Computed values

## hexagonal lanthanum sesquioxide, He(i) migration, q = 0
DFT (r2SCAN) results
remark: The lowest form's or the saddle's largest moves, in the smaller cell and then in HSE06, add up to over 0.8 Å, so HSE06's value is less sure
energy barrier for migration within the (0 0 1) plane: 1.17 eV
3D migration energy E_m (upper bound): 1.76 eV

## bulk 2H-tungsten(IV) selenide, Se-vacancy-assisted migration of Se-site N, q = +1
hybrid DFT (HSE06) results
energy barrier for migration within the (0 0 1) plane: 3.57 eV
highest saddle-point energy for solute jumps: 3.57 eV

## elemental silicon (Si), Ta(i) migration, q = +1, unpaired electrons: 2
hybrid DFT (HSE06) results
3D migration energy barrier E_m: 2.32 eV

## magnesium monoxide (MgO), Co(i) migration, q = +1, unpaired electrons: 2
hybrid DFT (HSE06) results
3D migration energy barrier E_m: 0.28 eV

## θ-aluminum(III) oxide, Al-vacancy-assisted migration of Al-site Zr, q = -2
hybrid DFT (HSE06) results
migration energy along [0 1 0]: 2.44 eV

## zinc-blende boron monoarsenide, S(i) migration, q = 0
hybrid DFT (HSE06) results
3D migration energy barrier E_m: 1.17 eV

## GaAs, La migration by the interstitial mechanism, zinc-blende, charge +3
hybrid DFT (HSE06) results
energy barrier for migration in three dimensions: 1.35 eV

## rutile tin(IV) oxide, O-vacancy-assisted migration of O-site N, q = +1
hybrid DFT (HSE06) results
migration energy along [0 0 1]: 2.10 eV
highest saddle-point energy for solute jumps: 2.10 eV

## β-gallium sesquioxide, O-vacancy-assisted migration of O-site S, q = 0
hybrid DFT (HSE06) results
migration energy along [0 1 0]: 3.55 eV
highest saddle-point energy for solute jumps: 3.32 eV

## diamond-cubic carbon, Na(i) migration, q = +1
DFT (r2SCAN) results
3D migration energy barrier E_m: 2.00 eV

## garnet Y3Al5O12, Co(i) migration, q = 0, unpaired electrons: 1
hybrid DFT (HSE06) results
remark: this method missed its lab check
energy barrier for migration in three dimensions: 0.37 eV

## zinc-blende ZnS, S-vacancy-assisted migration of S-site Se, q = +2
hybrid DFT (HSE06) results
3D migration energy barrier E_m: 1.76 eV
highest saddle-point energy for solute jumps: 1.40 eV

## gallium mononitride (GaN), Mn(i) migration, q = +2, unpaired electrons: 5
DFT (r2SCAN) results
energy barrier for migration within the (0 0 1) plane: 1.43 eV
3D migration energy E_m (upper bound): 1.47 eV

## monoclinic hafnium(IV) oxide, Hf-vacancy-assisted migration of Hf-site Sc, q = -5
DFT (r2SCAN) results
remark: The guest and the vacancy have formal charges of one sign, so they may repel, and be kept together only by the definition; this method missed its lab check
migration energy along the [0 0 1] direction: 2.37 eV

## antifluorite Mg2Ge (Fm-3m), Ge migration by the interstitial mechanism, path: the easiest
r2SCAN on a learned potential's paths results
activation energy for migration: 1.31 eV

## Ca6In2O (Fm-3m), Ca migration by the vacancy mechanism, path: the easiest
r2SCAN on a learned potential's paths results
activation energy for migration: 0.43 eV

## SiO2, Fe migration by the interstitial mechanism, α-quartz, charge +1, unpaired electrons: 3
DFT (r2SCAN) results
remark: this method missed its lab check
migration energy along the [0 0 1] direction: 0.17 eV

## anatase titanium(IV) oxide, O vacancy diffusion, q = +2
RPA+ on HSE06's orbitals results
remark: not checked against measurements
E_m (second-shortest jump, 2.79 Å): 1.37 eV

## InP, Ge migration by the vacancy mechanism, zinc-blende, on In's site, paired with a vacancy of In, charge -2
RPA+ on r2SCAN's orbitals results
remark: r2SCAN's gap at that k-point is only 0.34 eV in one structure, and the RPA is unsure at small gaps; this method missed its lab check
energy barrier for migration in three dimensions: 2.63 eV

## cadmium(II) telluride (CdTe), Te-vacancy-assisted migration of Te-site Cl, q = +3
hybrid DFT (HSE06) results
remark: The guest and the vacancy have formal charges of one sign, so they may repel, and be kept together only by the definition; The lowest form's or the saddle's largest moves, in the smaller cell and then in HSE06, add up to over 0.8 Å, so HSE06's value is less sure; this method missed its lab check
energy barrier for migration in three dimensions: 1.09 eV

## In2O3 (Ia-3), Ta migration by the interstitial mechanism, bixbyite, charge +5
DFT (r2SCAN) results
remark: In r2SCAN a form with the displaced host atom further from the guest, or the host further rearranged, lies up to 1.2 eV below the lowest compact form
3D migration energy barrier E_m: 1.67 eV

## wurtzite beryllium monoxide, Be-vacancy-assisted migration of Be-site Zn, q = -2
DFT (r2SCAN) results
energy barrier for migration within the (0 0 1) plane: 1.72 eV
highest saddle-point energy for solute jumps: 0.75 eV
3D migration energy E_m (upper bound): 1.77 eV

## ordered zinc-blende Si0.5Ge0.5, C(i) migration, q = 0
DFT (r2SCAN) results
3D migration energy barrier E_m: 0.87 eV

## ordered zinc-blende In0.5Ga0.5As, B(i) migration, q = +1
hybrid DFT (HSE06) results
energy barrier for migration within the (0 0 1) plane: 1.10 eV